hexagonal In2PAs (No. 187) | HSE06 hybrid DFT | calculated electronic band gap 0.00 eV
Nb3Cr5 (Cmmm) | PET-OMat-S (machine-learned potential) | arithmetic mean of the Voigt and Reuss shear moduli 62.72 GPa | Young's modulus (Voigt–Reuss–Hill average) 170.3 GPa | Voigt-Reuss-Hill Poisson ratio ν_VRH 0.357 | longitudinal wave speed c_L in a polycrystal 5.980 km/s | speed of sound (shear waves, polycrystal) 2.816 km/s | Debye temperature from elastic constants 390.2 K